| compound | symmetry | case | experimental value | functional | remark | result |
|---|---|---|---|---|---|---|
| IrCaSr3O6 | R-3c | N incorporated on the O sublattice, sublattice concentration 1/24 | - | vdW-DF-cx | doubtful: it includes the strain energy of another functional's geometry | energy of substitution 3.6 eV |
| Co2VSi3 | R3m | Pt incorporated on the Co sublattice (next to 7 Si and 1 V), sublattice concentration 1/8 | - | WC | doubtful: it includes the strain energy of another functional's geometry | energy of substitution -0.4 eV |
| cubic perovskite MoBaO3 | - | - | - | rMS-RPBEl | - | density of states within about 0.4 eV of the Fermi energy 0.415 states/eV per atom |
| zinc aluminate spinel | Fd-3m | As incorporated on the Al sublattice, sublattice concentration 1/16 | - | r2SCAN+rVV10 | - | energy of substitution 7.5 eV |
| Ag2Pt3 | P-3m1 | - | - | SOGGA | doubtful: it includes the strain energy of another functional's geometry | heat of formation 0.0 eV/atom |
| Al2Ga3N2P3(010) | Cm | 5.3 Å thick film | - | PET-OMAD-S (machine-learned potential) | - | specific surface energy 1.0 J/m² |
| MoNb2SnS8 | P3m1 | neutral S monovacancy (site 7 of 8), 36 atoms per supercell | - | r2SCAN+rVV10 | doubtful | density of states within about 0.4 eV of the Fermi energy 0.340 states/eV per atom; spin polarization near the Fermi level -20.09 %; total spin magnetic moment of the cell 6.4 Bohr magnetons; maximum site-projected spin moment 0.489 Bohr magnetons |
| W5V4 | I4/mmm | Ti incorporated on the vanadium sublattice, 25% Ti-doped | - | TM | - | density of states within about 0.4 eV of the Fermi energy 0.916 states/eV per atom |
| V3Te2 | I4/mmm | neutral vanadium monovacancy (9-fold site), 25-atom supercell, Te-rich conditions | - | PET-OMat-S (machine-learned potential) | doubtful: it includes the strain energy of another functional's geometry | E_form 1.0 eV |
| vacancy-ordered double perovskite rubidium hexachloroplatinate | - | - | - | HSE06 hybrid DFT | - | calculated largest energy gap near the Fermi level 3.270 eV; calculated electronic gap between occupied and empty levels 3.270 eV |
| calcium stannate (CaSnO3) | P2_1/c | neutral native Sn interstitial, 40 atoms per supercell, pure elements as reference | - | HSE06 hybrid DFT | doubtful: it includes the strain energy of another functional's geometry | E_form 6.3 eV |
| Au8Ir | I4/mmm | - | - | DFT-LDA | - | density of states within about 0.2 eV of the Fermi energy 0.544 states/eV per atom |
| Ga2Ir2LaSr(11-20) | P-3m1 | 4.3 Å thick film | - | DFT (PBEsol) | - | specific surface energy 1.0 J/m² |
| InAl2Cu4BS8 | C2 | - | - | B3PW91 | - | E_onset (α = 10 μm⁻¹) 3.852 eV; reflectance at 589 nm 19.05 %; refractive index at a wavelength of 589 nm 2.549; optical extinction coefficient at a wavelength of 589 nm 0.000; refractive index at a wavelength of 193 nm 2.552; optical extinction coefficient at a wavelength of 193 nm 1.065 |
| Ca2MgZn4Al3 | P-4m2 | neutral Zn vacancy (site 1 of 3), 30-atom cell, from the pure elements | - | DFT (PBEsol) | doubtful | E_form 0.9 eV |
| SnAg2Se3 | Fdd2 | Na incorporated on the Ag sublattice (site 1 of 3), sublattice concentration 1/8 | undoped SnAg2Se3 (phase not stated): band gap 0.81 eV (293 K, photoelectric gap, photoconductivity) | HISS | doubtful | calculated largest energy gap near the Fermi level 0.853 eV |
| potassium lanthanum sulfide (KLaS2) | R-3m | (11-20) slab, 6.4 Å thick film | - | HSE06 hybrid DFT | - | specific surface energy 0.7 J/m² |
| tantalum triselenide (TaSe3) | P2_1/m | Y incorporated on the Ta sublattice (site 2 of 2), sublattice concentration 1/8 | - | r2SCAN+rVV10 | - | a-axis length 9.932 Å; unit-cell parameter b 3.562 Å; c-axis lattice parameter 10.56 Å; average distance from the impurity site to the 8 nearest atoms 2.882 Å; lattice volume change on a per-atom basis 2.776 % |
| Ni7Pt4Fe | P-1 | - | - | EAM (force field) | without LO-TO splitting | highest-frequency Γ mode without LO–TO splitting 282 cm^-1 |
| Al2Ni(100) | C2/m | 6.4 Å thick film | - | DFT (PBEsol) | doubtful | density of states within about 0.2 eV of the Fermi energy 0.487 states/eV per atom |
| RhTiSi | - | thin film exposing the (100) face, thickness ≈ 12 Å, Nb substituted for the outermost Ti | - | HSE06 hybrid DFT | - | density of states within about 0.2 eV of the Fermi energy 0.338 states/eV per atom; spin polarization near the Fermi level 9.63 %; maximum site-projected spin moment 0.522 Bohr magnetons |
| In4Pd5Sc | P4/mmm | neutral O at an interstitial site, 40 atoms per supercell | - | r2SCAN-L | - | density of states within about 0.4 eV of the Fermi energy 0.382 states/eV per atom |
| Mg2ZnHgSe4 | Cm | - | - | r2SCAN meta-GGA | - | G_VRH 18.40 GPa; Young's modulus (Voigt–Reuss–Hill average) 49.45 GPa; highest phonon frequency at q = 0 for the cell used in the calculation 300.4 cm^-1; Poisson's ratio νH in the Hill approximation 0.344; longitudinal sound velocity vl (polycrystalline) 3.928 km s⁻¹; transverse sound velocity vt of the polycrystalline aggregate 1.917 km s⁻¹ |
| Cr2W6V3(110) | C2/m | 4.2 Å thick film | - | r2SCAN meta-GGA | - | E_vac − EF 4.6 eV |